DFT results

At the HSE06//r2SCAN+rVV10 level, aminated monoclinic HfO2(001), with 3.8 bridging NH2 and 3.8 bridging OH per nm², after adsorbing 5.7 HCl per nm² (1.05 nm² cell) (remark: a rebuilt layer, which a real surface needn't reach; the starting surface has a lower form) shows a shift of the vacuum level from the unmodified surface (against the potential deep in the slab) of 0.87 eV.